Simulation summary

Crystal, Symmetry, Method, Incompressibility [GPa]
Dy3 Ga1 O6, "Cmc2₁, no. 36", r2SCAN, 157